Calculated properties

At the ωB97M-V//ωB97X-D3(BJ) level, SnH<sub>2</sub>Br → SnHBr + H (gas phase) (remark: not checked against measurements) shows a bond dissociation energy at 0 K of 1.61 eV.